Calculated properties

formula & space group & functional & shear modulus [GPa] & Young's modulus [GPa] \\
\hline
Zn3Te2Se & Cc & r2SCAN+rVV10 & 27 & 69 \\
VB₂O₄ & P2₁/c, #14 & r2SCAN+U+rVV10 & 121 & 300 \\
Ti₆GeC₄As & P-6m2, #187 & r²SCAN & 122 & 303 \\
ZnAl4 & R-3m & r²SCAN & 37 & 97 \\
ScInS₃ & R3m, #160 & r2SCAN+rVV10 & 22 & 55 \\
Bi₄Te₅Se & R-3m, #166 & r2SCAN+rVV10 & 19 & 46 \\
Ca₃CdTe₄ & P-43m, #215 & r2SCAN+rVV10 & 4 & 13 \\
Y₂RuCd & P4/mmm, #123 & r2SCAN+rVV10 & 33 & 87 \\
Zr₃Al₃C & Fd-3m, #227 & r²SCAN & 84 & 209 \\
Y2AlTe & Cmcm & r²SCAN & 40 & 99 \\
Mn6RhPt & P4/mmm & r²SCAN & 77 & 192 \\
SrSe & F-43m & r2SCAN+rVV10 & 3.6 & 10.5 \\
CuAl₂AsSe₂ & I-4m2, #119 & r2SCAN+rVV10 & 34 & 89 \\
hexagonal perovskite Ba₃NiIr₂O₉ & - & r²SCAN & 42 & 113 \\
Gd₂Cu₂As₃O & P2₁/m, #11 & r²SCAN & 45 & 115 \\
LiNbO3-type zinc metatitanate & - & r²SCAN & 79 & 208 \\
Li₂Zn₃F₈ & P4₃32, #212 & r²SCAN & 22 & 57 \\
Gd₂CCl & P6₃/mmc, #194 & r²SCAN & 47 & 118 \\
Mg₆Se₅S & C2/m, #12 & r2SCAN+rVV10 & 49 & 120 \\
Ga2Ti5N3 & R-3m & r²SCAN & 122 & 301 \\
La₃CS₂ & Fddd, #70 & r²SCAN & 50 & 125 \\
Zr6C2N & P42/mnm & r²SCAN & 94 & 238 \\
tetragonal tungsten bronze Ba₃Nb₅O₁₅ & - & r²SCAN & 99 & 249 \\
Sc₅AsS₄ & Immm, #71 & r²SCAN & 61 & 153 \\
Hf₃ZrO₈ & P1, #1 & r²SCAN & 100 & 258 \\
In₃Te₂ & R-3m, #166 & r²SCAN & 19 & 47 \\
InAlSeS₂ & Cc, #9 & r²SCAN & 16 & 40 \\
DyV₂Fe₁₀ & Immm, #71 & r²SCAN & 74 & 188 \\
Sc₃SbTe₃ & Pm-3m, #221 & r2SCAN+rVV10 & 37 & 93 \\
Cu2CdSiSe4 & P-42m & r²SCAN & 24 & 64 \\
Ag₂HgGeTeS₃ & Cm, #8 & r2SCAN+rVV10 & 15 & 40 \\
orthorhombic lutetium molybdate & - & r²SCAN & 19 & 48 \\